DFT results

When an ordered alloy with As on 1 of 8 P sites in InP (F-43m) (neutral In8P7As cell of symmetry F-43m, in shear on (111) along [11-2], other stresses relaxed) is calculated with r2SCAN meta-GGA, the strain perpendicular to the slip plane at a shear strain of 21% is -0.4 %, the strain perpendicular to the slip plane at a shear strain of 24.5% is -0.6 %, the strain perpendicular to the slip plane at a shear strain of 28% is -0.9 %, the strain perpendicular to the slip plane at a shear strain of 31.5% is -1.2 %, the strain perpendicular to the slip plane at a shear strain of 35% is -1.6 % and the strain perpendicular to the slip plane at a shear strain of 38.5% is -2.0 %.
We ran r2SCAN meta-GGA on SiO$_{2}$ (P4$_{1}$2$_{1}$2, no. 92) (α-cristobalite, shear on (010) along [100], other stresses relaxed) and found that its strain perpendicular to the slip plane at a shear strain of 42% is -9.1 %, its strain perpendicular to the slip plane at a shear strain of 45.5% is -10.2 %, its strain perpendicular to the slip plane at a shear strain of 49% is -11.3 % and its strain perpendicular to the slip plane at a shear strain of 52.5% is -12.4 %.
We ran r2SCAN meta-GGA on CeO2 (Fm-3m) (fluorite-type structure, in shear on (001) along [100], other stresses relaxed) and found that its strain perpendicular to the slip plane at a shear strain of 21% is 1.7 % and its strain perpendicular to the slip plane at a shear strain of 24.5% is 2.4 %.
We ran r2SCAN meta-GGA on ZnO (P6$_{3}$mc, no. 186) (wurtzite-type, shear along [1$\bar{1}$00] on (0001) superimposed on a constant 4 GPa hydrostatic pressure, other stresses relaxed, stress and strain excluding the hydrostatic preload) and found that its strain perpendicular to the slip plane at a shear strain of 1.4% is 0.0 %, its strain perpendicular to the slip plane at a shear strain of 3.5% is 0.0 %, its strain perpendicular to the slip plane at a shear strain of 7% is 0.1 %, its strain perpendicular to the slip plane at a shear strain of 10.5% is 0.3 %, its strain perpendicular to the slip plane at a shear strain of 14% is 0.4 % and its strain perpendicular to the slip plane at a shear strain of 17.5% is 0.5 %.
We ran r2SCAN meta-GGA on Ag$_{3}$Sn (Pmmn, no. 59) (D0ₐ-type (b < c < a), shear on the (010) plane in the [100] direction, all other stresses relaxed to zero) and found that its strain perpendicular to the slip plane at a shear strain of 12.1% is 2.2 %, its strain perpendicular to the slip plane at a shear strain of 14% is 2.9 % and its strain perpendicular to the slip plane at a shear strain of 17.5% is 4.1 %.
When Nb (Im$\bar{3}$m, no. 229) (under (110)[001] shear, all other stress components relaxed) is calculated with r2SCAN meta-GGA (remark: the structure may change to another form before the highest stress; past the first instability in r2SCAN), the strain perpendicular to the slip plane at a shear strain of 35% is 6.2 %, the strain perpendicular to the slip plane at a shear strain of 38.5% is 8.5 %, the strain perpendicular to the slip plane at a shear strain of 40.2% is 9.6 % and the strain perpendicular to the slip plane at a shear strain of 42% is 10.8 %.
We ran r2SCAN meta-GGA on Ga$_{2}$O$_{3}$ (R$\bar{3}$c, no. 167) (corundum structure, (0001)[1$\bar{1}$00] shear, all other stress components relaxed) and found that its strain perpendicular to the slip plane at a shear strain of 1.4% is 0.0 %, its strain perpendicular to the slip plane at a shear strain of 3.5% is 0.1 %, its strain perpendicular to the slip plane at a shear strain of 7% is 0.3 %, its strain perpendicular to the slip plane at a shear strain of 10.5% is 0.6 %, its strain perpendicular to the slip plane at a shear strain of 14% is 1.1 % and its strain perpendicular to the slip plane at a shear strain of 14.9% is 1.3 %.
When NiAl$_{3}$ (Pnma, no. 62) (cementite-type structure, axes c < a < b, in shear on (010) along [001], other stresses relaxed) is calculated with r2SCAN meta-GGA, the strain perpendicular to the slip plane at a shear strain of 17.5% is 2.7 % and the strain perpendicular to the slip plane at a shear strain of 21% is 3.7 %.
When Si$_{2}$N$_{2}$O (Cmc2$_{1}$, no. 36) (sinoite structure, axes c < b < a, shear on (100) along [001], other stresses relaxed) is calculated with r2SCAN meta-GGA, the strain perpendicular to the slip plane at a shear strain of 1.4% is 0.0 %, the strain perpendicular to the slip plane at a shear strain of 3.5% is 0.0 %, the strain perpendicular to the slip plane at a shear strain of 7% is -0.2 %, the strain perpendicular to the slip plane at a shear strain of 10.5% is -0.4 %, the strain perpendicular to the slip plane at a shear strain of 14% is -0.6 % and the strain perpendicular to the slip plane at a shear strain of 17.5% is -0.9 %.
When AlSb (F$\bar{4}$3m, no. 216) (under (111)[1$\bar{1}$0] shear, all other stress components relaxed) is calculated with r2SCAN meta-GGA, the strain perpendicular to the slip plane at a shear strain of 1.4% is 0.0 %, the strain perpendicular to the slip plane at a shear strain of 3.5% is 0.0 %, the strain perpendicular to the slip plane at a shear strain of 7% is 0.1 %, the strain perpendicular to the slip plane at a shear strain of 10.5% is 0.1 %, the strain perpendicular to the slip plane at a shear strain of 14% is 0.2 % and the strain perpendicular to the slip plane at a shear strain of 17.5% is 0.2 %.
When NbN (Fm-3m) (in biaxial tension in (100), equal strains in the plane, free along its normal) is calculated with r2SCAN meta-GGA (remark: in r2SCAN the structure is unstable, or nearly so, even before it's strained), the out-of-plane strain at 12% biaxial strain is -4.7 %, the out-of-plane strain at 14% biaxial strain is -5.3 %, the out-of-plane strain at 16% biaxial strain is -5.9 % and the out-of-plane strain at 18% biaxial strain is -6.5 %.
When Pd2Al3 (P-3m1) (D513 structure, in shear on (10-11) along [-12-10], other stresses relaxed) is calculated with r2SCAN meta-GGA (remark: the indices depend on the axes' setting, which may be turned 180° about c from the usual one), the strain perpendicular to the slip plane at a shear strain of 21% is 0.1 %.